At the GGA-PBEsol level, Ba2CuO2F (R-3m) shows an ε(0) of 12.
According to optB88-vdW, tetragonal Ca-Zr-Pt compound CaZr2Pt3 (P4/mmm) has a mean atomic volume of 20 Å3/atom.
At the GGA-PBEsol level, orthorhombic MgGe2O5 (Cmcm) shows a mean atomic volume of 11 Å3/atom.
According to HSE, tetragonal barium tungstate (-3% (001) biaxial strain, out-of-plane dimension fixed) has a calculated Eg (direct) of 6.449 eV.
According to GGA-PBEsol, Ca3PtO4 (I4/mmm) (remark: doubtful: two programs disagree under PBEsol) has a ΔEf of -2.3 eV atom⁻¹.
According to HSE, trigonal tin germanide SnGe (P-3m1) has a mean atomic volume of 29 Å3/atom.
According to GGA-PBEsol, ZrTiPt (I4mm) has a C13 of 134.3 GPa, a C33 of 187.9 GPa, a C44 of 84.56 GPa, a Drude plasma energy ħω_p averaged over directions of 4.583 eV, a ħω_p,ab of 4.849 eV and an ωp ∥ c of 3.998 eV.
At the evGW@r2SCAN level, monoclinic Ga2In3P2Sb3 (C2) shows a calculated Eg (direct) of 0.877 eV.
At the HSE level, triclinic Ba4As9P3 (P1) shows a calculated E_gap of 1.7 eV.
According to SevenNet-l3i5 (machine-learned potential), monoclinic OsRbCsO2F4 (Cm) (biaxial ε∥ = +3%, (001) plane) has a strain energy of 3.623 meV/atom and a ⟨σ∥⟩ (tension positive) of 0.988 GPa.
According to r²SCAN, monoclinic Cd2HgTeSe2 (Cm) has a unit-cell parameter a of 7.707 Å, a length of lattice vector b of 4.455 Å, a length of lattice vector c of 10.89 Å, a density ρ of 6.316 g/cm^3, an average nearest-neighbor distance ⟨dNN⟩ of 2.692 Å and a mean Te–neighbor distance (4 nearest neighbors) of 2.802 Å.
At the TM level, rhombohedral RbIF6 (R-3m) shows a calculated Eg (direct) of 3.937 eV.
At the HSE level, MgZnIn2F6 (Fm-3m) shows a mean atomic volume of 14 Å3/atom.
At the r²SCAN level, Ta6C5 (C2/m) (+1% biaxial strain in the (001) plane) shows a d_max from C to its first coordination shell of 2.265 Å and an ε⊥ (normal to the (001) plane) of -0.704 %.
According to rigid-ion Morse (force field), Sr2SiO4 (P21/m) (remark: without LO-TO splitting) has a highest-frequency Γ mode without LO–TO splitting of 882 cm^-1.
According to DSH, monoclinic rubidium sodium zinc sulfide RbNaZnS2 (C2/c) has a calculated Eg (direct) of 4.543 eV.
At the GGA-PBEsol level, tetragonal strontium hafnium antimonide SrHfSb (I4/mmm) shows a C33 of 55.78 GPa, a C44 of 30.73 GPa, a Voigt-Reuss-Hill Poisson ratio ν_VRH of 0.239, a polycrystalline longitudinal sound velocity of 3.379 km/s, a polycrystalline transverse sound velocity of 1.979 km/s and a θD from the mean sound velocity of 214.5 K.
According to DD-r2SCANH, orthorhombic magnesium cadmium oxide Mg3CdO4 (Cmmm) (at p = 15 GPa) has a calculated Eg (direct) of 6.172 eV.
At the r²SCAN level, monoclinic Hg3ZnTeSe3 (Cm) shows a mean atomic volume of 29 Å3/atom.
At the GGA-PBEsol level, MgCuAl (Imma) (at 20 GPa) shows a mean atomic volume of 13 Å3/atom.
According to HSEsol, tetragonal magnesium cadmium sulfide MgCdS2 (P4/mmm) has a minimum optical phonon frequency ω_min at the Γ point (imaginary modes negative) of 82.53 cm^-1.
At the LDA (VWN) level, cubic vanadium rhodium germanide VRhGe (F-43m) (remark: doubtful: the gap is so narrow that the bands may be inverted) shows a hole conductivity effective mass (directional harmonic mean) of 0.462 m0.
According to r²SCAN, CdHgIn2F10 (P-1) has a ΔEf of -2.4 eV atom⁻¹.
At the optB88-vdW level, orthorhombic scandium gallium arsenide Sc4GaAs5 (Imm2) shows a hole conductivity effective mass (directional harmonic mean) of 1.073 m0.